AlTb (space group Pbcm) by r²SCAN => bare plasma frequency ωpl 2.16 eV, Fermi velocity vF (rms) 2.87 ×10⁵ m/s, bulk resistivity × electron mean free path 33.2 ×10⁻¹⁶ Ω m², minimum plasma frequency 1.51 eV, maximum plasma frequency 2.76 eV, resistivity × MFP along the best axis 22.2 ×10⁻¹⁶ Ω m²
Sc2RuAu (space group P4/mmm) by r²SCAN => E_f -0.80 eV/atom
AlTaTiC (space group P63mc) by r²SCAN => DOS(EF) (with SOC) 0.32 per eV per atom, E_coh with spin-orbit coupling 6.58 eV/atom
KFe3C4O12 (space group C2) by r²SCAN+U => effective hole mass parallel to b 23 mₑ
Cd2Sb2O7 (space group Fd-3m) by r²SCAN + spin-orbit coupling => energy separation of the spin-split valence bands 0.00 meV, α (VB spin splitting) 0.00 eV Å, conduction-band spin splitting 0.00 meV, linear spin-splitting coefficient of the conduction band 0.00 eV Å
SrLa2IrO6 (space group P21/c) by r²SCAN => electron density-of-states effective mass 10 mₑ, effective DOS Nc (T = 300 K) 8.2e+20 cm⁻³, E(next same-spin CB) − E(lowest CB) 0.00 eV, effective mass of holes 6.4 mₑ, valence band DOS mass 7.9 mₑ, hole effective density of states (Nv) at 300 K 5.5e+20 cm⁻³
Al8Pd2Sr (space group C2/m) by r²SCAN (remark: metallic, and in good metals electrons carry most of the heat) => Pugh ratio (K/G) 1.83, longitudinal sound velocity 6.07 km s⁻¹, shear wave velocity 3.42 km s⁻¹, vm 3.80 km s⁻¹, Debye temp. 431 K, theoretical minimum κL 1.0 W/(m·K)
Zn2PaPuO8 (space group Cmmm) by r²SCAN => E_f -2.48 eV/atom